amorphous GeSe2, one He atom, at one cell's lowest site, centred 3.35 Å from the nearest atom of the undisturbed glass, closest contact He to Se 3.37 Å by r2SCAN on r2SCAN+rVV10 geometries (remark: not checked against measurements; a learned potential made the glass) -> energy of solution from the gas phase (negative if energetically favourable) 0.02 eV
nonpolar orthorhombic Pbcn polymorph of Hf<sub>0.75</sub>Zr<sub>0.25</sub>O<sub>2</sub> at an La cation fraction of 6.25% and a compensating O-vacancy site fraction of 1.56%, 0 GPa, Hf<sub>23</sub>Zr<sub>7</sub>La<sub>2</sub>O<sub>63</sub> quasirandom supercell, single configuration by HSE06 on r2SCAN+rVV10 geometries (remark: not checked against measurements) -> computed energy band gap (counting any defect levels) 4.91 eV
reaction Ru(Me-amd)2(CO)2* → Ru(CH3NC(CH3)NCH2)(Me-amd)(CO)2* + H* on Ru(10-15) precovered with 5.9 NH per nm², 1.69 nm² cell, Me-amd: N,N'-dimethylacetamidinate by harmonic transition-state theory on optB88-vdW//rev-vdW-DF2 (remark: the same calculation in rev-vdW-DF2 missed its lab check on clean surfaces' barriers; the layer rearranges into a higher form than its reference, and a lower one may exist; the search may have missed a lower arrangement of the layer; may be too fast, as any rise to the separated fragments isn't counted) -> log10 of the forward rate constant in s⁻¹ at 200 °C 6.9, log10 of the forward rate constant in s⁻¹ at 300 °C 8.0, log10 of the forward rate constant in s⁻¹ at 400 °C 8.9, log10 of the reactive uptake coefficient at 300 °C, excluding site blocking by the layer 0.0
wz-CdSe (P6_3mc) with Al substituting on 6.25% of the Cd sites, 1.1×10²¹ cm⁻³, periodically repeated neutral impurity, at the pure host's r2SCAN+rVV10 lattice constants, SOC not included by TASK on r2SCAN geometries (remark: the same calculation in HSE06 missed its lab check) -> band-filling shift of the absorption edge for as many electrons in the rigid bands of the dopant-free host 1.403 eV, optical effective mass of the undoped host in the rigid-band approximation at the same electron concentration 0.474 m_0, unscreened plasma energy E<sub>p</sub> for an equal density of conduction electrons in the frozen band structure of the undoped crystal 1.79 eV